Computed values

Formula	Case	Theory	Remark	Smallest-magnitude principal value of the ¹⁷⁷Hf hyperfine tensor [MHz]	¹⁷⁷Hf principal hyperfine coupling constant (middle by magnitude) [MHz]	Principal component of A(¹⁷⁷Hf) with the largest absolute value [MHz]
monoclinic hafnia	Hf-site Tc, charge 0, spin 3/2, about C1 symmetry, nucleus: Hf with 7 O at 2.05 to 2.27 Å, 3.35 Å from the atom with the most spin	HSE06	hardly checked against measurements for such a metal; the isotropic part lacks core polarization	5.94	6.35	7.22